Computed values

[MACE-MPA-0 (machine-learned potential)] AuTa2 (space group P4/nmm, no. 129): lowest zone-centre optic mode frequency (negative when imaginary) = 65.25 cm-1
[SevenNet-l3i5+D3(BJ) (machine-learned potential)] CuAu-type InCuS2, -1.5% biaxial strain parallel to (110): lowest zone-centre optic mode frequency (negative when imaginary) = 55.06 cm-1
[r2SCAN] PbSrF6 (space group R-3, no. 148): lowest zone-centre optic mode frequency (negative when imaginary) = 69.19 cm-1, ε∞ (isotropic average) = 2.035, direction-averaged n(0) = 1.427, birefringence (ne − no) = 0.012
[PBEsol] In3GaP3Sb (space group Cm, no. 8): lowest zone-centre optic mode frequency (negative when imaginary) = 28.16 cm-1
[r2SCAN] CaLaAuIn (space group F-43m): lowest zone-centre optic mode frequency (negative when imaginary) = 40.95 cm-1, EPC constant λ = 0.963, average distance an electron travels between collisions at room temperature = 3.119 nm
[rVV10] alpha-As2Te3 (space group C2/m, no. 12), -1.5% uniaxial deformation along [001]: lowest zone-centre optic mode frequency (negative when imaginary) = 40.13 cm-1
[rVV10] ZrSn2Se6 (space group R-3, no. 148), -1.2% biaxial strain parallel to (0001): lowest zone-centre optic mode frequency (negative when imaginary) = -32.74 cm-1
[r2SCAN+rVV10] alpha-GeSe (space group Pnma), -1.5% biaxial strain in the (001) plane (remark: doubtful): lowest zone-centre optic mode frequency (negative when imaginary) = 36.20 cm-1
[PET-OMat-S (machine-learned potential)] Pd3CoSi8 (space group Cmmm, no. 65): lowest zone-centre optic mode frequency (negative when imaginary) = 26.26 cm-1
[r2SCAN] Pd3In (space group Pm-3m), +1.5% biaxial strain in the (111) plane, other dimensions held: lowest zone-centre optic mode frequency (negative when imaginary) = 108.4 cm-1
[HSE06] ordered Sr1.75Ca0.25As (space group R3m, no. 160), at the lattice parameters of Sr7CaP4: lowest zone-centre optic mode frequency (negative when imaginary) = 49.88 cm-1
[rVV10] Pb3TeSe8 (space group R-3m, no. 166): lowest zone-centre optic mode frequency (negative when imaginary) = 27.22 cm-1